transition-state theory on ωB97M-V//r2SCAN+rVV10 gives AlCl3 adsorbed on non-crystalline SiO₂ with 4.1 surface OH groups per square nanometer (slab cell with a surface area of 1.45 nm²) (remark: not checked against measurements; one patch of a glass that a learned potential made; the reference surface relaxed to a lower form; the slab has a lower form) a Arrhenius activation energy of molecular desorption (250 °C) of 1.71 eV, a log10 of the rate constant of molecular desorption in s⁻¹ (150 °C) of -3.3, a log10 of the rate constant of molecular desorption in s⁻¹ (250 °C) of 0.7, a log10 of the rate constant of molecular desorption in s⁻¹ (350 °C) of 3.3 and a log10 of the rate constant of molecular desorption in s⁻¹ (450 °C) of 5.2.